Within r²SCAN+rVV10, the etch step (*N)SiF3 + H2O(g) + H2O(g) → *NH + H2O(g) + SiF3(OH)(g) (H2O breaking the last Si-N back bond, with a second H2O as the proton's relay; once the site has reacted with 2 HF; the site also has a dative bond) on β-Si3N4(0001) with 6.0 NH2 and 6.0 NH per nm² (1.50 nm² cell) (remark: not checked against measurements; the reference surface relaxed to a lower form) is found to have a total co-adsorption energy of the two molecules in the initial state, negative for binding of -1.19 eV. antipolar orthorhombic (Pbca) ZrO2 with Mg on 3.12% of the cation sites and compensating vacancies on 1.56% of the O sites (clamped to the polar phase's (111) plane at 0% biaxial strain, in its own lowest orientation, one quasi-random Zr31MgO63 cell) was studied in r²SCAN+rVV10 (remark: not checked against measurements), where its pseudocubic lattice parameter, shortest axis equals 5.043 Å, its intermediate edge length of the pseudocubic cell equals 5.093 Å and its longest pseudocubic lattice parameter equals 5.264 Å. the conversion of Al(CH3CH(CH2)CH3)2 and Ta(CH3)3Cl2 into Al(CH3CH(CH2)CH3)2Cl and Ta(CH3)3Cl (all adsorbed) on the aluminum-terminated (110) face of Al3Ta was studied in harmonic transition-state theory on r²SCAN+rVV10//rev-vdW-DF2 (remark: the same calculation in rev-vdW-DF2 missed its lab check on barriers; an adsorbed state has a lower form, perhaps behind a barrier; a lower minimum lies just before the saddle; further bonds break past the saddle), where its lg(k_f/s⁻¹) at 200 °C, site-normalised, unit coverages equals 13.0, its lg(k_f/s⁻¹) at 300 °C, site-normalised, unit coverages equals 13.1 and its lg(k_f/s⁻¹) at 400 °C, site-normalised, unit coverages equals 13.1. (cyclopentadienyl)tris(dimethylamido)hafnium adsorbed on a full inhibitor layer of ethanol (bound by EtOH → C2H5O* + ½ H2; 4.7 per nm²) on bare Cu(111) surface (1.48 nm² supercell) was studied in r²SCAN+rVV10, where its closest H···Cu contact, H of the molecule to Cu of the surface equals 2.83 Å, its Δz of the precursor's Hf from the undisturbed layer's top heavy atom, positive above it equals 3.0 Å and its Bader charge of the adsorbate equals -0.01 e. Within HSE06 on r²SCAN+rVV10 geometries, a free-standing (010) film of 4 cation layers cut from non-polar orthorhombic (Pbcn) Hf0.5Zr0.5O2 (indexed on a 4.9 × 5.7 × 5.2 Å cell, Hf and Zr in alternate planes, bare) (remark: not checked against measurements; the k-mesh can miss a band edge) is found to have an ionization energy of the surface with the higher vacuum level of 7.99 eV, an E_vac − E_VBM at the surface with the lower E_vac of 7.83 eV, a χ (face with higher E_vac) of 2.58 eV, an electron affinity χ at the face with the lower vacuum level of 2.42 eV and a calculated E_g (counting any surface states) of 5.4 eV. Within r2SCAN, an H atom (neighbours Zn at 1.66 Å (which has 3 O), In at 2.07 Å (4 O); nearest O at 2.76 and 2.86 Å) at an O vacancy holding one H (charge +1; as H on metal; the missing O was bonded to 1 In, 1 Ga and 1 Zn; nearest metals Zn at 1.8 Å, In at 2.2 Å, Ga at 2.7 Å, Zn at 3.3 Å and Zn at 3.7 Å) in amorphous In-Ga-Zn oxide (In:Ga:Zn = 1:3:2) (remark: such values missed their lab check, which had only other elements; a learned potential made the glass) is found to have a ²H quadrupolar coupling constant (C_Q) of 0.055 MHz and an asymmetry parameter η of the electric field gradient tensor of 0.27. Within one-shot HSE06 on r²SCAN+rVV10 orbitals and geometries, a free-standing (001) film of 6 cation layers cut from tetragonal (P42/nmc) HfO2 (indexed on a 3.6 × 3.6 × 5.2 Å cell, with 1 × (O added as a peroxide) on each face per 25 Å² cell) (remark: not checked against measurements; it may have no barrier to the lower form; only metastable) is found to have a surface energy per unit area (mean of both faces, relative to the crystal and free O2 at 0 K) of 1.5 J m⁻², an E_rel w.r.t. monoclinic P21/c bulk and O2(g) at 0 K of 556.7 meV per cation, a chemisorption energy per O from O2 as a peroxo species on the bare film (negative when favoured) of 0.293 eV and an ionization energy shift with respect to the bare film (referenced to the bulk band edge, average of both faces) of -0.06 eV. Within a collision-limit estimate on PBE0-D3(BJ), the gas-phase reaction La(OMe)3 → La(OMe)2 + OMe (remark: not checked against measurements) is found to have a log10 of the upper limit to the high-pressure-limit rate constant (s⁻¹) at 200 °C of -29.2, a log10 of the upper limit to the high-pressure-limit rate constant (s⁻¹) at 300 °C of -20.9 and a log10 of the upper limit to the high-pressure-limit rate constant (s⁻¹) at 400 °C of -15.1.